ordered AgInSe0.5S1.5(101) surface [C2] was studied in r2SCAN+rVV10, where its surface energy equals 0.6 J/m².
I4O3Pr4(012) surface [Pmm2] was studied in r2SCAN+rVV10 (remark: perhaps lowered by a distortion), where its surface energy equals 0.6 J/m².
Within r2SCAN, CoGa3Nb6(001) surface [Amm2] is found to have a surface energy of 2.4 J/m².
Ge2Os5Ti3(211) surface [I4/m] was studied in r2SCAN (remark: may be polar), where its surface energy equals 2.9 J/m².
The (10-11) surface of CaW6O12 [R-3] was studied in r2SCAN, where its surface energy equals 0.6 J/m².
Br2Ca2ClFILi(10-1) surface [P2_1/m] was studied in r2SCAN+rVV10, where its surface energy equals 0.2 J/m².
Within r2SCAN+rVV10, ordered Na0.5Li0.5SnN(10-3) surface [Cm] (remark: may be polar) is found to have a surface energy of 0.9 J/m².
Al2MgO6Pt(10-14) surface [R3] was studied in r2SCAN (remark: may be polar), where its surface energy equals 1.9 J/m².
Within r2SCAN, O6Pb2Zr(101) surface [P4_2/mnm] is found to have a surface energy of 1.1 J/m².
Within r2SCAN, the (103) surface of Zn2PdO4 [P4122] (remark: may be polar) is found to have a surface energy of 1.6 J/m².
Within r2SCAN, Hf16Mg15N32Os(100) surface [P-4m2] is found to have a surface energy of 1.4 J/m².
K3Sc4Te8(0001) surface [R-3m] was studied in r2SCAN+rVV10, where its surface energy equals 0.2 J/m².
Au3IrPd8Sn12(001) surface [P2/m] was studied in r2SCAN, where its surface energy equals 0.9 J/m².
Within r2SCAN, Ga4Pt7Zn(113) surface [P4mm] is found to have a surface energy of 1.1 J/m².
orthorhombic AgInS2(110) surface was studied in r2SCAN+rVV10, where its surface energy equals 0.6 J/m².
Within r2SCAN, BW(102) surface [Pnma] is found to have a surface energy of 2.7 J/m².